Q: What does HSE06 hybrid DFT give for Ga on Al's site next to Si on Al's site in α-Al2O3 (R-3c) (in its lowest form at each charge) (remark: not checked against measurements)?
A: The relaxation volume ΔV_rel of the -1 charge state, Fermi energy at the valence band edge is 11.4 Å³, the relaxation volume (charge state -1, electron reservoir at the CBM) is 3.2 Å³, the formation energy shift per percent of tensile biaxial (001) strain, q = -1, at E_F = E_V is -443 meV/% and the formation energy change per unit tensile strain under [100] uniaxial stress, q = -1, E_F at the valence band maximum is -155 meV/%.

Task: estimate the r2SCAN ΔSCF on r2SCAN+rVV10 geometries result for a Sb atom (in C4H9O2Sb; bonded to 2 O, and to O of the surface) of the adsorbed product of the step O-Sb(OEt)2* + H → O-Sb(OEt)(OCHMe)* + H2 (earlier: Sb(OEt)3 binds at O-H and loses OEt as EtOH) on α-cristobalite SiO₂(101) surface with 4.9 single silanol groups per nm² (surface concentration Γ = 0.61 nm⁻²) (remark: not checked against measurements; the product may have lower forms).
Answer: initial-state part of the Sb 3d5/2 shift (relative to Sb bonded to 3 O in gaseous Sb(OEt)3) 0.93 eV

Task: estimate the ωB97M-V/SMD//B3LYP-D4 with no outer waters result for the aqueous conversion of [Hg(C3H2O4)(OH)(H2O)]⁻ (T-shaped, singlet, ligand bound by 1 carboxyl O) to [Hg(C3H2O4)(OH)]⁻ (T-shaped, singlet, ligand bound by 2 carboxyl O) (balanced by liquid water; ligand, in any protonation state: malonate) (remark: not checked against measurements).
Answer: ΔG° at 25 °C 3.1 kJ mol⁻¹

Task: estimate the ωB97M-V/SMD//B3LYP-D4 result for aqueous Si-O scission with HF₂⁻ as the etching species (Si(OH)₃-OSi(OSiH₃)₃ cluster for SiO₂) (explicit solvation by 3 further H2O, 1 mol dm⁻³ etchant, by an associative mechanism) (remark: this method missed its lab check).
Answer: Δ‡G at 25 °C (greatest increase from the reactants or any preceding local minimum) 47.8 kJ mol⁻¹, common logarithm of the transition-state theory (TST) rate per bond per second in 1 molar etchant at 25 °C 4.4 and log k_2 (Eyring, per bond, k_2 in M⁻¹ s⁻¹, 25 °C, infinite dilution) 4.4

Q: What does r2SCAN+rVV10 give for a shorted capacitor of wurtzite Al0.75Y0.25N (0001) between Mo(110) electrodes (8 cation planes thick, ordered alloy with zigzag chains of the rarer cation, bcc Mo strained to fit the film, single domain, planes counted from the interface that the polarization points away from) (remark: not checked against measurements; the electrode is strained by up to 5.1%; an interface reacted)?
A: The Fermi-level density of states of cation layer 1 is 0.044 per eV per cation, the Fermi-level density of states of cation layer 2 is 0.0031 per eV per cation, the Fermi-level density of states of cation layer 3 is 0.00053 per eV per cation, the Fermi-level density of states of cation layer 4 is 7.7e-05 per eV per cation, the Fermi-level density of states of cation layer 5 is 0.00012 per eV per cation and the Fermi-level density of states of cation layer 6 is 0.0013 per eV per cation.

Task: estimate the harmonic transition-state theory on RPBE//rev-vdW-DF2 result for the reaction MoBr2* → MoBr* + Br* on Si-terminated hexagonal MoSi2(10-11) (remark: the surface itself rearranges).
Answer: log10 k_b (s⁻¹ per site, unit coverages) at 300 °C 7.3

Task: estimate the r2SCAN meta-GGA result for W replacing Ga, plus added H, near the interface of an amorphous Al₂O₃ layer on amorphous InGa₃Zn₂O₈ (at a depth of 6.4 Å in amorphous InGa₃Zn₂O₈ from interface 1) (remark: one site in one model; this method missed its lab check).
Answer: O-H bond length, charge state +4 0.973 angstrom, harmonic O-H stretch wavenumber, charge state +4 3553 1/cm, anharmonic oxygen-hydrogen stretching wavenumber, charge +4 3306 1/cm, harmonic ν̃(O–D) for defect charge +4 2587 1/cm and anharmonic O-D LVM wavenumber, q = +4 2457 1/cm

Task: estimate the r2SCAN on HSE06 geometries result for a defect pair of substitutional titanium on the silicon site and substitutional beryllium on the silicon site in 4H-SiC (4H polytype, q = -1, S = 1/2, Si(h)–Si(k) pair, ≈C1 point group).
Answer: total net spin on beryllium atoms 0.05 electrons, total net spin on carbon atoms 0.90 electrons, total net spin on silicon atoms 0.04 electrons and total net spin on titanium atoms 0.02 electrons

Q: What does r2SCAN with HSE06 band edges give for fluorine at an interstitial site in Zn₂SnO₄ (#91) (remark: a lower state may be missing; the host's gap may be too narrow; the carriers probably lie mostly on the host's atoms; the guest may have taken a host atom's site)?
A: The (+2/+1) thermodynamic transition level above the valence band edge is 1.09 eV, the (+2/+1) thermodynamic transition level below the conduction band edge is 2.18 eV, the (+1/-1) thermodynamic transition level above the valence band edge is 1.63 eV and the (+1/-1) thermodynamic transition level below the conduction band edge is 1.64 eV.

Q: What does r2SCAN meta-GGA give for ZrAl₃ (#139) (D0_23, relaxed tension along [100]) (remark: past the first instability in r2SCAN)?
A: The lateral strain normal to both the tensile axis and [010] at 12.5% elongation is -1.2 %, the lateral strain normal to both the tensile axis and [010] at 15% elongation is -1.4 %, the lateral strain normal to both the tensile axis and [010] at 17.5% elongation is -1.8 %, the lateral strain normal to both the tensile axis and [010] at 20% elongation is -1.7 % and the lateral strain normal to both the tensile axis and [010] at 21.2% elongation is -1.5 %.

Q: What does RPBE//r2SCAN+rVV10 give for the reaction I(g) → I(surface) on bare Ru(0001) following iodine adsorption, 5.3 × 10¹⁴ cm⁻² I added (lateral cell area of 0.76 nm²) (remark: r2SCAN+rVV10 missed its lab check)?
A: The mean energy of reaction for building up this coverage from zero is -2.83 eV.

Task: estimate the RPBE result for Pd segregated at the Σ7 (321)[1̄11] symmetric tilt grain boundary in fcc Cu (solute concentration at the boundary of 1 atom/0.96 nm²) (remark: only its sign in r2SCAN was checked against measurements).
Answer: Rice-Wang strengthening energy per solute atom (positive = strengthening, negative = embrittling), solute left at its as-cleaved site 0.15 eV

Task: estimate the r2SCAN+rVV10 result for a C atom (bonded to H, 2 C and Ru; one of 9 alike) of intact adsorbed RuCp2 on clean Ge(100)-p(2×2) with buckled dimers (surface concentration Γ = 0.78 nm⁻²) (remark: partly dissociated, with a bond stretched by over 18%).
Answer: internuclear distance of the carbon-hydrogen bond 1.08 angstrom, shortest C-C bond distance 1.42 angstrom, longest C–C bond 1.44 angstrom, internuclear distance of the carbon-ruthenium bond 2.22 angstrom and vertical position with respect to the top non-H surface atom prior to adsorption 1.7 angstrom

Q: What does LAK on r2SCAN geometries give for an O atom (bonded to 3 Ga; 3.07 Å from the defect) at interstitial H (charge -1; as a hydroxyl; nearest metals Ga at 2.4 Å, Zn at 2.7 Å, Ga at 2.7 Å, Ga at 3.0 Å and Zn at 3.1 Å) in amorphous oxide of Ga and Zn in the atomic ratio 2:1 (remark: such values missed their lab check; a learned potential made the glass; metals trap two of the electrons)?
A: The ¹⁷O NMR quadrupolar coupling parameter C_Q is 3.77 MHz.

Q: What does RPBE//rev-vdW-DF2 give for SiH₄(ads) → SiH₃(ads) + H(ads) on WSi₂(112) (tetragonal, Si termination, Br precoverage 6.4 nm⁻²) (simulation cell of 1.24 nm² in the surface plane) (remark: the layer has a lower arrangement that the search missed; the surface itself rearranges; it binds differently on the clean surface)?
A: The ΔE_a,app (covered − clean), with gas-phase reference states is 0.89 eV.

Task: estimate the r2SCAN meta-GGA result for BP (F-43m) with Be on 1.56% of the B sites (6.7×10²⁰ cm⁻³) (periodic array of neutral dopants, at the undoped r2SCAN lattice, site symmetry -43m) (remark: not checked against measurements).
Answer: mean nearest-neighbour distance of beryllium 2.038 angstrom, off-centre displacement of beryllium 0.00 angstrom and mean bond distance between the atom to be replaced and its first neighbours in the perfect host crystal 1.964 angstrom

Task: estimate the r2SCAN meta-GGA result for Co on Zr's site in ZrO2 (P42/nmc) (remark: a lower state may be missing; this charge state isn't settled).
Answer: local magnetic moment on the Co atom in charge state -4, within its PAW sphere 1.50 μB

Q: What does GGA-PBEsol give for Mg-doped m-HfO₂ (P21/c), 6.25 cat% Mg, with 3.12% compensating O vacancies (-2% biaxial strain relative to the polar phase's (001) plane, lowest-energy orientation for this phase, one Hf₃₀Mg₂O₆₂ SQS cell) (remark: not checked against measurements)?
A: The minimum pseudocubic lattice parameter is 4.923 angstrom, the intermediate pseudo-cubic cell parameter is 5.099 angstrom and the max(a_pc, b_pc, c_pc) is 5.349 angstrom.

Q: What does GGA-PBEsol give for the band of the bend of OH bonded to two Hf (the highest in wavenumber of 3 such; one mode per cell) at the reacting site after the step N-H* + HfCl4 → N-HfCl3* + HCl on aminated monoclinic HfO₂(001) with surface densities of 3.8 bridging NH₂/nm² and 3.8 bridging OH/nm² (lateral cell size 1.1 nm²) (remark: such values missed their lab check in r2SCAN+rVV10; the product may have lower forms)?
A: The harmonic frequency is 1265 1/cm.

Q: What does RPBE//r2SCAN+rVV10 give for F/GaAs(110) with 3.0 F atoms nm⁻² adsorbed on the originally clean surface (lateral cell area of 1.35 nm²) (remark: a rebuilt layer, which a real surface needn't reach; r2SCAN+rVV10 missed its lab check on level shifts)?
A: The vacuum level offset between the modified and unmodified surfaces (modified minus unmodified), referenced to the bulk-like region of the slab is 0.90 eV.

Task: estimate the r2SCAN+rVV10 result for a zero-bias MIM junction of FE ZrO₂(111) (Pca2_1) with Ru(0001) on both sides (10 cation planes thick, hcp Ru strained to fit the film, abrupt single-domain model, polarization counted from cubic fluorite, at the interface that the polarization points toward) (remark: not checked against measurements).
Answer: interplanar distance from the film's interfacial cation layer to the nearest electrode plane 2.80 angstrom, first-layer buckling of the electrode 0.15 angstrom, area-normalized Bader charge of the adjacent half-electrode -0.71 e/nm², average Bader charge of the film's outermost O atoms -1.28 e and largest outward offset of the film's O from its terminal cation layer 0.80 angstrom

Q: What does r2SCAN meta-GGA give for a defect pair of a missing oxygen atom and substitutional lithium on the gallium site in beta-Ga₂O₃ (#12) (Ga site: 6-fold O coordination, mean distance 2.00 Å, O site: 3-fold Ga coordination, mean distance 1.87 Å, net moment 1 μB (q = -1) and 0 μB (q = -2), metastable geometry for q = -1) (remark: one charge is never the lowest (negative U); such barriers missed their lab check, and real ones can be far lower)?
A: The ΔE_b for electron capture, q = -1 (classical, from potential energy curves along the configuration coordinate) is 0.00 eV and the Marcus barrier for electron capture in charge state -1 is 0.00 eV.

Q: What does optB88-vdW//rev-vdW-DF2 give for CHCHCHCC adsorbed on Ir(100) (remark: the same calculation in rev-vdW-DF2 missed its lab check)?
A: The E_f (vs. CH₄(g), H₂(g)) is 4.22 eV.

Q: What does RPBE//rev-vdW-DF2 give for the (110) facet of RuAl, Al/Ru-terminated, with adsorbed CH₃ (simulation cell of 1.01 nm² in the surface plane) (remark: not checked against measurements)?
A: The mean adsorption energy per adsorbate at 10.9 per nm² (negative values mean binding) is -0.92 eV and the mean adsorption energy per adsorbate at 11.8 per nm² (negative values mean binding) is -0.74 eV.

Task: estimate the HSE06 on r2SCAN geometries result for an O atom (bonded to 3 In and 1 Ga; 3.51 Å from the defect) at interstitial H (charge -1; as a hydroxyl; nearest metals Ga at 2.3 Å, In at 2.6 Å, In at 2.8 Å, Ga at 3.0 Å and In at 3.3 Å) in amorphous oxide of In and Ga in the atomic ratio 3:1 (remark: such values missed their lab check; a learned potential made the glass; the structure isn't a minimum in HSE06; it may ionize in a larger cell; metals trap two of the electrons, and in HSE06 such forms are almost never as stable as charge +1; includes a lasting rearrangement of the glass).
Answer: ¹⁷O NMR quadrupolar coupling parameter C_Q -3.30 MHz

Q: What does DD-RSH-CAM give for gold at an interstitial site in zinc-blende AlP (#216)?
A: The shortest Au–P separation, defect charge +1 is 2.40 angstrom, the shortest Au–Al separation, defect charge 0 is 2.44 angstrom and the shortest Au–Al separation, defect charge -1 is 2.42 angstrom.

Q: What does LAK on r2SCAN geometries give for a Zn atom (bonded to 5 O at 1.96 to 2.49 Å) in amorphous oxide of In and Zn in the atomic ratio 1:2 (defect-free, melt-quenched sample 3) (remark: such values missed their lab check; a learned potential made the glass)?
A: The ⁶⁷Zn NQCC (C_Q) is -11.7 MHz.

Q: What does PBEsol on r2SCAN+rVV10 geometries give for Gd-doped anatase TiO₂ with 1 Gd on the Ti sublattice and 1 H at interstitial sites per 16 f.u. (most stable configuration found, fully relaxed, Pm symmetry, ideal anatase axes, a ≤ b) (remark: not checked against measurements)?
A: The mean Born dynamical charge of titanium in the a direction is 6.26 e, the ⟨Z*_bb⟩ of Ti is 6.31 e, the average dynamical effective charge of titanium in the c direction is 5.56 e, the mean Born dynamical charge of gadolinium in the a direction is 4.00 e, the ⟨Z*_bb⟩ of Gd is 4.56 e and the average dynamical effective charge of gadolinium in the c direction is 4.25 e.

Q: What does r2SCAN meta-GGA give for an In atom (bonded to 5 O and 1 H; to 5 O without the defect; 1.88 Å from the defect) at interstitial H (charge -1; as H on metal; nearest metals Zn at 1.9 Å, In at 1.9 Å, Zn at 2.1 Å, Zn at 2.2 Å and In at 3.4 Å) in amorphous 2:1:3 indium-gallium-zinc oxide (remark: not checked against measurements; a learned potential made the glass; usually not the lowest form at this charge; includes a lasting rearrangement of the glass; without the cell's charged background, about 0.2 eV higher per unit of positive charge; with the core hole its sign may differ)?
A: The In 1s binding energy shift in the initial-state approximation, relative to the In mean in the pristine film is -0.29 eV and the initial-state ΔBE(In 1s) vs. the same atom without the defect is -0.45 eV.

Q: What does PBEsol on r2SCAN+rVV10 geometries give for a vacuum-separated Hf₀.₅Zr₀.₅O₂ (011) slab containing 8 cation planes and constructed from the non-centrosymmetric orthorhombic structure (space group Pca2_1) (P along c, Hf and Zr ordered on alternate planes, 3 NH substituted for as many O per 37 Å² on each face) (remark: not checked against measurements; includes the effect of the field from its faces' net charge; the bare film is only metastable; it may have no barrier to the lower form; only metastable)?
A: The substitution energy relative to the clean slab, per O replaced by NH, with NH₃ as reactant and H₂O as by-product (negative if exothermic) is 0.901 eV.

Task: estimate the HSE06-D3(BJ)//r2SCAN+rVV10 result for the reaction Al* + 3 F* + 3 HI(g) → Al vacancy + AlI3(g) + 3 HF(g) at a top Al atom (originally bonded to 6 F) on six-coordinate site of α-AlF₃(011̄2) (lateral cell area of 1.92 nm²) (remark: r2SCAN+rVV10 missed its lab check on which materials etch).
Answer: ΔE_overall per atom removed 5.86 eV

Task: estimate the HSE06 hybrid DFT result for Be on B's site next to C on B's site in BN (F-43m) (in its lowest form at each charge) (remark: not checked against measurements).
Answer: formation energy change ΔE_form of the defect in charge state 0 for a -1.5% hydrostatic change in cell volume 38 meV, formation energy change ΔE_form of the defect in charge state 0 for a +1.5% hydrostatic change in cell volume -39 meV, formation energy relative to the unstrained crystal at -2% biaxial strain in the (001) plane, most stable orientation, defect charge 0 58 meV, formation energy relative to the unstrained crystal at +2% biaxial strain in the (001) plane, most stable orientation, defect charge 0 -114 meV, E_form(ε = -1%) − E_form(ε = 0), uniaxial σ ∥ [110], q = 0, lowest-energy orientation 15 meV and E_form(ε = +1%) − E_form(ε = 0), uniaxial σ ∥ [110], q = 0, lowest-energy orientation -33 meV